Computed values

Within r2SCAN on r2SCAN+rVV10 geometries, an F atom (bonded to Ti of the surface; one of 2 alike) of reacted MoF6 (split into F4Mo (on Si and Ti) and 2 × F (on Ti)) on clean C54-TiSi₂(001) (at a coverage of 0.64/nm²) (remark: the thin slab distorts; the surface is metastable, as it has a lower form; other products may be lower) is found to have a ground-state Bader charge of F of -0.66 e, an atoms-in-molecules (AIM) charge on F with the core vacancy present and its charge counted of 0.00 e and a gain in QTAIM electron population of the adsorbate due to the core hole (exaggerates the charge transfer) of 0.42.